c-Zr3N4 (I-43d), neutral N vacancy, 28-atom cell
functional: DFT (r2SCAN)
average outward displacement of the defect's nearest neighbors: 0.005 angstrom
largest displacement of a host atom: 0.123 angstrom

Nb4C2SiSn (P-6m2, hexagonal), point defect Si_{Sn}^{×}, supercell of 32 atoms
functional: DFT (r2SCAN)
average outward displacement of the defect's nearest neighbors: -0.039 angstrom
largest displacement of a host atom: 0.079 angstrom

Ga2Fe3Mn3 (Pmmm, orthorhombic), point defect Fe_{Ga}^{×}, supercell of 32 atoms
functional: DFT (PBEsol)
remark: doubtful
average outward displacement of the defect's nearest neighbors: -0.033 angstrom
largest displacement of a host atom: 0.040 angstrom

Nb3Ta5C8 (P4/mmm, tetragonal), point defect Vac_{Nb}^{×} (site 1 of 2), supercell of 32 atoms
functional: DFT (r2SCAN)
average outward displacement of the defect's nearest neighbors: 0.010 angstrom
largest displacement of a host atom: 0.065 angstrom

Sr5Ca3Si4 (Pm), neutral Si vacancy (site 1 of 4), 24-atom cell
functional: DFT (r2SCAN)
average outward displacement of the defect's nearest neighbors: 0.049 angstrom
largest displacement of a host atom: 0.196 angstrom

SnCu4Ba2Sb3 (P-4m2, tetragonal), point defect Vac_{Ba}^{×}, supercell of 30 atoms
functional: DFT (r2SCAN)
average outward displacement of the defect's nearest neighbors: -0.050 angstrom
largest displacement of a host atom: 0.159 angstrom

Zn4CdMg3O8 (P3m1, trigonal), point defect Vac_{O}^{×} (site 3 of 8), supercell of 48 atoms
functional: DFT (r2SCAN)
average outward displacement of the defect's nearest neighbors: -0.228 angstrom
largest displacement of a host atom: 0.303 angstrom

PbAgCs2Cl6 (I4/m, tetragonal), point defect Ag_{Pb}^{×}, supercell of 40 atoms
functional: DFT (r2SCAN)
average outward displacement of the defect's nearest neighbors: -0.049 angstrom
largest displacement of a host atom: 0.284 angstrom